Task: estimate the r2SCAN-D4//ωB97X-D3(BJ) result for the Br⁻ + NCl$_2$⁺ ion-pair channel of gas-phase NCl$_2$Br under electron impact (remark: not checked against measurements).
Answer: minimum energy thermochemically required for the reaction at 0 K 7.63 eV

Task: estimate the CCSD(T)//ωB97X-D3(BJ) result for the Cl⁻ + HfCl$_2$(OSiH$_3$)⁺ ion-pair channel of gas-phase HfCl$_3$(OSiH$_3$) under electron impact (remark: not checked against measurements).
Answer: minimum energy thermochemically required for the reaction at 0 K 9.03 eV

Task: estimate the CCSD(T)//ωB97X-D3(BJ) result for the gas-phase ion-pair formation e⁻ + BCl(NMe3) → BCl⁻ + NMe3⁺ + e⁻ (remark: not checked against measurements).
Answer: minimum energy thermochemically required for the reaction at 0 K 8.49 eV

Task: estimate the PBE0-D3(BJ)//ωB97X-D3(BJ) result for the gas-phase ion-pair formation e⁻ + HfF2(NMe2) → HfF(NMe2)⁺ + F⁻ + e⁻ (remark: not checked against measurements).
Answer: minimum energy thermochemically required for the reaction at 0 K 9.89 eV

Q: What does r2SCAN-D4//ωB97X-D3(BJ) give for gas-phase ion-pair production with cation rearrangement (e⁻ + MoH$_2$F → MoH$_2$⁺ + F⁻ + e⁻) (remark: not checked against measurements)?
A: The minimum energy thermochemically required for the reaction at 0 K is 9.28 eV.

Task: estimate the ωB97M-V//ωB97X-D3(BJ) result for the gas-phase dissociative electron attachment e⁻ + SiMeI → SiI⁻ + CH3 (remark: not checked against measurements).
Answer: minimum energy thermochemically required for the reaction at 0 K 1.69 eV

Q: What does CCSD(T)//ωB97X-D3(BJ) give for the gas-phase dissociative electron attachment e⁻ + Mo(NtBu) → Mo⁻ + NtBu (remark: not checked against measurements; some of this molecule's thresholds have a large triples correction; a ground state's spin is unsure; spin-contaminated)?
A: The minimum energy thermochemically required for the reaction at 0 K is 3.05 eV.

Task: estimate the CCSD(T)//ωB97X-D3(BJ) result for the gas-phase ion-pair formation e⁻ + NEtMe2 → CH2NMe2⁺ + CH3⁻ + e⁻ (parent molecule: ethyldimethylamine) (remark: not checked against measurements).
Answer: minimum energy thermochemically required for the reaction at 0 K 8.83 eV

Task: estimate the ωB97M-V//ωB97X-D3(BJ) result for the gas-phase dissociative ionization e⁻ + Se(SiH3)2 → Se(SiH3)⁺ + SiH3 + 2 e⁻ (remark: not checked against measurements).
Answer: minimum energy thermochemically required for the reaction at 0 K 12.34 eV

Q: What does B2GP-PLYP-D3(BJ)//ωB97X-D3(BJ) give for the gas-phase reaction e + Ga(SiH$_3$) → Ga⁺ + SiH$_3$ + 2e (remark: not checked against measurements)?
A: The minimum energy thermochemically required for the reaction at 0 K is 8.21 eV.

Q: What does r2SCAN-D4//ωB97X-D3(BJ) give for the gas-phase dissociative ionization e⁻ + Ni(MeCp)F → Ni(MeCp)⁺ + F + 2 e⁻ (remark: not checked against measurements; a ground state's spin is unsure)?
A: The minimum energy thermochemically required for the reaction at 0 K is 11.97 eV.

Task: estimate the B2GP-PLYP-D3(BJ)//ωB97X-D3(BJ) result for the gas-phase ion-pair formation e⁻ + MoCl3(NCMe)2 → MoCl2(NCMe)2⁺ + Cl⁻ + e⁻ (NCMe: acetonitrile) (remark: not checked against measurements).
Answer: minimum energy thermochemically required for the reaction at 0 K 6.09 eV

Task: estimate the ωB97M-V//ωB97X-D3(BJ) result for the gas-phase DEA reaction TiOF$_2$ + e⁻ → TiF$_2$ + O⁻ (remark: not checked against measurements; unsure, as CCSD(T) disagrees).
Answer: minimum energy thermochemically required for the reaction at 0 K 5.03 eV

Task: estimate the ωB97M-V//ωB97X-D3(BJ) result for the gas-phase dissociative electron attachment e⁻ + GaCpMe2 → GaMe2 + Cp⁻ (remark: not checked against measurements).
Answer: minimum energy thermochemically required for the reaction at 0 K 1.13 eV

Task: estimate the B2GP-PLYP-D3(BJ)//ωB97X-D3(BJ) result for the gas-phase dissociative ionization e⁻ + NbF2Cl3 → NbF2Cl2 + Cl⁺ + 2 e⁻ (remark: not checked against measurements).
Answer: minimum energy thermochemically required for the reaction at 0 K 16.20 eV

Task: estimate the B2GP-PLYP-D3(BJ)//ωB97X-D3(BJ) result for the gas-phase ion-pair formation e⁻ + Hf(OMe)4(OH2) → Hf(OMe)3(OH2)⁺ + OCH3⁻ + e⁻ (remark: not checked against measurements).
Answer: minimum energy thermochemically required for the reaction at 0 K 8.05 eV